{"formula": "a 3-atom Sb cluster on monolayer MoSe2", "case": "lowest flat-lying form", "xc": "r2SCAN+rVV10", "minimum intra-cluster Sb-Sb bond length [Å]": 2.71, "min. distance to a surface selenium atom [Å]": 3.35, "Q_Bader of the cluster [e]": 0.13, "Σm_Hirshfeld over the cluster atoms (spin only) [Bohr magnetons]": 0.9, "cluster–support adhesion energy, E_adh (gas-phase cluster fixed in the adsorbed geometry as reference, positive for binding) [eV]": 0.66}
{"formula": "Sb_2 on β-Si3N4(10-10) (4.5 NH2 nm⁻² and 4.5 NH nm⁻²)", "case": "energetically preferred flat adsorption geometry", "xc": "r2SCAN+rVV10", "remark": "may include a change of the surface itself", "minimum intra-cluster Sb-Sb bond length [Å]": 2.54, "min. distance to a surface nitrogen atom [Å]": 2.44, "Q_Bader of the cluster [e]": -0.07, "Σm_Hirshfeld over the cluster atoms (spin only) [Bohr magnetons]": 0.0, "cluster–support adhesion energy, E_adh (gas-phase cluster fixed in the adsorbed geometry as reference, positive for binding) [eV]": 0.82}
{"formula": "a 2-atom Sb cluster on bare Ge(100), with buckled dimers (p(2×2))", "case": "lowest flat-lying form", "xc": "r2SCAN+rVV10", "minimum intra-cluster Sb-Sb bond length [Å]": 2.86, "min. distance to a surface germanium atom [Å]": 2.68, "Q_Bader of the cluster [e]": 0.13, "Σm_Hirshfeld over the cluster atoms (spin only) [Bohr magnetons]": 0.0, "cluster–support adhesion energy, E_adh (gas-phase cluster fixed in the adsorbed geometry as reference, positive for binding) [eV]": 4.30}